First-principles data

- V2Cr2C3 [C2/m, #12]: r²SCAN magnetization M 0.00 μ_B/atom
- ordered Hf2.5Ti0.5Zn2 [P4/mmm, #123]: r²SCAN magnetization M 0.00 μ_B/atom
- Ti4WAu3 [P4/mmm, #123]: r²SCAN magnetization M 0.35 μ_B/atom
- PuZn2P2 [P-3m1, #164]: r²SCAN magnetization M 1.19 μ_B/atom
- Rb2TeF7 [C2/c]: r²SCAN magnetization M 0.00 μ_B/atom
- GdYI6 [C2, #5]: r2SCAN+rVV10 magnetization M 0.88 μ_B/atom
- V5Zn [C2/m, #12]: r²SCAN magnetization M 0.00 μ_B/atom
- Ba2Ag5AmS6 [C2/m, #12]: r²SCAN magnetization M 0.43 μ_B/atom
- platinum hexafluoride [Pnma, #62]: r2SCAN+rVV10 magnetization M 0.29 μ_B/atom
- LaMoO4 [C2/c, #15]: r2SCAN+U magnetization M 0.00 μ_B/atom
- Fe3RuRh12 [P4/mmm, #123]: r²SCAN magnetization M 0.25 μ_B/atom
- Zr3SeCl7 [P3m1]: r2SCAN+rVV10 magnetization M 0.00 μ_B/atom